Simulation summary

Q: What does harmonic transition-state theory on r2SCAN+rVV10//rev-vdW-DF2 give for the reaction cyclo[C(CH2CH3)(Si)CHCHCHCH]* → (EtCp)* + Si* on Ni/Si-terminated NiSi(010) (axes b < a < c) (remark: the same calculation in rev-vdW-DF2 missed its lab check on barriers)?
A: The base-10 logarithm of the forward reaction rate constant in s⁻¹ at 200 °C is 6.8, the base-10 logarithm of the forward reaction rate constant in s⁻¹ at 300 °C is 8.0, the base-10 logarithm of the forward reaction rate constant in s⁻¹ at 400 °C is 8.9 and the 300 °C reverse rate constant per site at unit coverages, log10(k/s⁻¹) is 3.5.